Computed values

With r2SCAN meta-GGA, we obtain for Ni2Sn5 (space group P-3m1, #164) a volume per atom of 23 Å^3/atom.